* GaPbTeO₆ in P3̄1c: r²SCAN Pb 6s orbital occupancy per atom 1.5, band center ε_6s − EF of occupied Pb states -6.17 eV, Pb 6p orbital occupancy per atom 0.9, band center ε_6p − EF of occupied Pb states -4.47 eV, Ga 4s orbital occupancy per atom 0.5, band center ε_4s − EF of occupied Ga states -6.86 eV